DFT results

PtIn5 (P21/m) by DFT-r2SCAN -> closest Pt–In contact distance 2.80 Å, dNN(In–In) 2.96 Å
Rb2NaCo(CN)6 (#14) by DFT-r2SCAN -> closest C–N contact distance 1.16 Å, closest Co–C contact distance 1.87 Å, closest Na–N contact distance 2.47 Å, closest Rb–N contact distance 3.03 Å
Pt5RhSe12 (#12) by r2SCAN+rVV10 -> closest Rh–Se contact distance 2.49 Å, closest Pt–Se contact distance 2.51 Å
TlEu(SO4)2 (#13) by DFT-r2SCAN -> closest S–O contact distance 1.45 Å, closest Eu–O contact distance 2.34 Å, closest Tl–O contact distance 3.00 Å
ScNi12Sn3 (P4/mmm) by DFT-r2SCAN -> dNN(Ni–Ni) 2.59 Å, closest Ni–Sn contact distance 2.60 Å, closest Sc–Ni contact distance 2.60 Å
Mg2CoV2O8 (#64) by r2SCAN+U -> closest V–O contact distance 1.70 Å, closest Mg–O contact distance 2.02 Å, closest Co–O contact distance 2.05 Å
C9H16Cl2NO8Pr (#2) by r2SCAN+rVV10 -> closest H–O contact distance 0.97 Å, closest H–C contact distance 1.08 Å, closest C–O contact distance 1.25 Å, closest N–C contact distance 1.35 Å, closest H–Cl contact distance 2.05 Å, closest Pr–O contact distance 2.44 Å
CaBiGaB2O7 (Cmm2) by DFT-r2SCAN -> closest B–O contact distance 1.41 Å, closest Ga–O contact distance 1.83 Å, closest Bi–O contact distance 2.34 Å, closest Ca–O contact distance 2.36 Å